Simulation summary

Compound; System; Theory; Remark; Result
amorphous TiO2 surface bearing 4.1 OH groups per nm²; reaction Ru(C6H6)(chd) → Ru(C6H6)* + chd (Ru(C6H6)(chd) = (benzene)(1,3-cyclohexadiene)ruthenium), lateral cell area: 1.46 nm²; rev-vdW-DF2//r²SCAN+rVV10; "r2SCAN+rVV10 missed its lab check on barriers; a higher saddle may lie on the way; a lower path may exist; its electronic state is in doubt; one patch of a glass that a learned potential made"; "ETS − EIS, with the adsorbed state as initial state (IS) 1.12 eV; apparent barrier (transition state vs. separated reactants) 0.16 eV"
otherwise Br-terminated Si(001)-(2×1); reaction GeH4(g) → GeH3* + H* (dissociative adsorption) at the two atoms of one dimer (bare Si and bare Si), 2.36 nm² slab cell; HSE06-D3(BJ)//r²SCAN+rVV10 with a ωB97M-V cluster correction; r2SCAN+rVV10 missed its lab check on barriers; "surface reaction barrier from the adsorbed reactant, E_act 0.37 eV; apparent activation energy (TS relative to the separated reactants) -0.31 eV; reverse barrier 2.25 eV"